Cd2ZrO4 in Imma was studied in vdW-DF, where its hole mass (harmonic mean over directions) equals 1.574 m_e.

monoclinic Ba₂Ag₅BiSe₂S₄ in C2/m, No. 12 was studied in rev-vdW-DF2, where its hole mass (harmonic mean over directions) equals 0.939 m_e.

Within vdW-DF2, AuAlSe2 in P42/m is found to have a hole mass (harmonic mean over directions) of 0.915 m_e, a shear modulus (Hill average) of 5.94 GPa, a Young's modulus (Hill average) of 15.01 GPa, an elastic constant C11 of 14.69 GPa and an elastic constant C12 of 2.65 GPa.

Within r2SCAN, K2BaSrI6 in R3 is found to have a hole mass (harmonic mean over directions) of 1.114 m_e.

orthorhombic Ge₃N₂O₃ in Cmcm, No. 63 was studied in HSE06 (remark: doubtful), where its hole mass (harmonic mean over directions) equals 0.921 m_e.

monoclinic Rb₂Na₄Ag₂S₃O in Pm, No. 6 was studied in r2SCAN+D3(BJ) (remark: doubtful), where its hole mass (harmonic mean over directions) equals 8.043 m_e.

Within r2SCAN, ZrSi5C6 in R3 is found to have a hole mass (harmonic mean over directions) of 1.007 m_e.

triclinic NaAlP₂Se₄S₂ in P1, No. 1 was studied in r2SCAN+D3(BJ), where its hole mass (harmonic mean over directions) equals 1.048 m_e, its highest zone-centre vibration of the computed cell equals 539.6 cm⁻¹ and its energy of mixing from NaAlP2Se6 and NaAlP2S6 in the C2 structure equals 6.043 meV/atom.

Within PBEsol, tetragonal ZnTlInSnP₄ in I4̄, No. 82 (remark: doubtful: the gap is so narrow that the bands may be inverted) is found to have a hole mass (harmonic mean over directions) of 0.061 m_e.

Within HSEsol+SOC, tetragonal Ga₄Sn₂TeS in I4̄, No. 82 is found to have a hole mass (harmonic mean over directions) of 0.111 m_e and an energy of mixing from Ga2SnTe and Ga2SnS in the I-42d structure of 12.54 meV/atom.

Within r2SCAN, orthorhombic Pb₄SnS₃TeSe in Imm2, No. 44 (remark: doubtful: the cells may differ in a second way, such as a distortion that only some of them made, so their differences needn't come from the stated change) is found to have a hole mass (harmonic mean over directions) of 0.139 m_e and a highest zone-centre vibration of the computed cell of 220.1 cm⁻¹.

Within PBEsol, orthorhombic CaCdSn₂O₆ in Imm2, No. 44 (remark: doubtful) is found to have a hole mass (harmonic mean over directions) of 1.976 m_e.

Y2C3N6 in C2/m was studied in v2-sregTM (remark: doubtful), where its hole mass (harmonic mean over directions) equals 1.533 m_e.

monoclinic ZnAlSiN₃ in P2₁, No. 4 was studied in r2SCAN+rVV10, where its hole mass (harmonic mean over directions) equals 1.170 m_e.

BaBi2O6 in P-31m was studied in LDA (remark: doubtful), where its hole mass (harmonic mean over directions) equals 2.352 m_e.

Within r2SCAN, trigonal KLaPbF₆ in P3, No. 143 is found to have a hole mass (harmonic mean over directions) of 2.648 m_e.

Within LMBJ, rhombohedral Cd₄ZnS₄Se in R3m, No. 160 is found to have a hole mass (harmonic mean over directions) of 0.552 m_e.

Within r2SCAN, rhombohedral Mg₄ZnSe₅ in R3m, No. 160 is found to have a hole mass (harmonic mean over directions) of 0.531 m_e.

tetragonal Sr₄AsBiO in I4mm, No. 107 was studied in MGGAC (remark: doubtful), where its hole mass (harmonic mean over directions) equals 0.412 m_e.

BaSrCaB2O6 in Cm was studied in r2SCAN+D4 (remark: doubtful), where its hole mass (harmonic mean over directions) equals 1.784 m_e.

In2GaP2As in Cm was studied in PBEsol, where its hole mass (harmonic mean over directions) equals 0.083 m_e, its shear modulus (Hill average) equals 35.15 GPa, its Young's modulus (Hill average) equals 89.81 GPa, its Poisson's ratio (Hill average) equals 0.278 and its Vickers hardness (empirical estimate) equals 5.307 GPa.

triclinic CdAl₂SeTe₃ in P1, No. 1 was studied in r2SCAN (remark: doubtful), where its hole mass (harmonic mean over directions) equals 0.759 m_e.

Within r2SCAN, Al6PAs4Sb in Pmm2 (remark: doubtful: two programs disagree under PBEsol) is found to have a hole mass (harmonic mean over directions) of 0.413 m_e.

LuGaAl2S6 in R3m was studied in PBEsol, where its hole mass (harmonic mean over directions) equals 0.629 m_e, its shear modulus (Hill average) equals 20.10 GPa, its Young's modulus (Hill average) equals 50.49 GPa, its elastic constant C11 equals 115.7 GPa and its elastic constant C12 equals 35.87 GPa.